Calculated properties

Compound, Symmetry, System, Functional, Result, measured
magnesium metavanadate, I4/mmm, -, r2SCAN+U, density 1.49 g/cm³; energy relative to competing phases 50 meV/atom, -
strontium ferrate(IV), C2/m, -, r2SCAN+U, density 5.25 g/cm³; energy relative to competing phases 35 meV/atom, "SrFeO3 (perovskite, Pm-3m): density = 5.488 g/cm³ (from unit-cell volume)"
SrNiSi, P6_3/mmc, -, r²SCAN, density 4.49 g/cm³; energy of cohesion 4.13 eV per atom; DOS at EF 1.00 per eV per atom, -
CsCdAlTe3, C222_1, -, r²SCAN, density 4.55 g/cm³, -
RbZnScF6, P4_2/mmc, non-spin-polarized, r²SCAN, density 3.79 g/cm³; energy of cohesion 4.71 eV per atom, -
Ta5W4Sn, R-3m, -, r²SCAN, density 16.86 g/cm³; energy of cohesion 7.54 eV per atom; DOS at EF 0.64 per eV per atom, -
LaAu, Pnma, -, r²SCAN, density 10.10 g/cm³; energy relative to competing phases -75 meV/atom; energy of cohesion 4.57 eV per atom; DOS at EF 0.72 per eV per atom, -
Ba7Al4Ge9, Fmm2, -, r²SCAN, density 4.91 g/cm³; energy relative to competing phases 2 meV/atom; energy of cohesion 3.80 eV per atom; DOS at EF 0.37 per eV per atom, -